Compound & Symmetry & Case & Method & Remark & Result \\
\hline
Ag1 Au4 In1 & #65 & - & PET-OMat-S (machine-learned potential) & - & V/N 19 Å³/atom \\
Hf1 Ru1 Si1 & #187 & - & PBEsol & - & formation enthalpy -0.7 eV atom⁻¹ \\
Fe3 Ru1 & #194 & - & LDA & doubtful: it includes the strain energy of another functional's geometry & formation enthalpy -0.1 eV atom⁻¹ \\
Au2 Cu1 Ni2 Pd1 Sn4 & #156 & (2+2) SL & PET-OMat-S (machine-learned potential) & - & formation enthalpy -0.2 eV atom⁻¹ \\